β-elemental tin ((110)-plane biaxial strain: -1%) was studied in MS0, where its density of states within about 0.2 eV of the Fermi energy equals 0.459 states/eV per atom, its average band velocity magnitude at EF equals 13.14 10⁵ m/s, its polarization-averaged intraband plasma energy equals 9.173 eV and its ρ0λ averaged over transport directions equals 8.475 10⁻¹⁶ Ω m².
MoGaAs (space group P4/nmm, #129) was studied in r2SCAN, where its density of states within about 0.2 eV of the Fermi energy equals 0.111 states/eV per atom.